crystal & symmetry & system & method & remark & result \\
\hline
CuInSn & P4mm, tetragonal & - & GGA-PBEsol & - & heat of formation 0.09 eV per atom \\
SnFI & Pnma & - & rVV10 & doubtful & electron effective mass 0.54 mₑ \\
Br$_4$Cl$_2$RuTl$_2$ & C2/m, monoclinic & ε$_{biax}$ = -1.5% in the (010) plane & GGA-PBEsol & - & net magnetization 0.22 μB/atom \\
ordered In$_{0.75}$Al$_{0.25}$P$_{0.5}$Sb$_{0.5}$ & Cm, monoclinic & - & GGA-PBEsol & doubtful: the gap is so narrow that the bands may be crossed or inverted & computed VBM–CBM gap 0.12 eV \\
GeSi$_{13}$ & Cm, monoclinic & +0.8% [010] uniaxial strain & PET-OMAD-S (machine-learned potential) & - & strain energy per atom 0.469 meV/atom; uniaxial stress (+ tensile, − compressive) 0.971 GPa \\
Cu$_3$InS$_4$Sr & Ama2, orthorhombic & - & r²SCAN & - & ρ 4.757 g cm⁻³; average nearest-neighbor distance 2.396 Å; lattice parameter a 10.43 Å; unit-cell parameter b 10.54 Å; c-axis length 6.621 Å; average distance from the Sr site to its 16 nearest neighbors 3.413 Å \\
MgRh$_2$Si$_2$Y & P$\bar{3}$m1, trigonal & - & MACE-MPA-0 (machine-learned potential) & - & lowest Γ-point phonon frequency excluding acoustic modes (imaginary reported as negative) 112.5 cm-1 \\
Br$_5$ClRb$_2$Zr & I4mm, tetragonal & - & vdW-DF & doubtful & hole conductivity effective mass (directional harmonic mean) 1.382 mₑ \\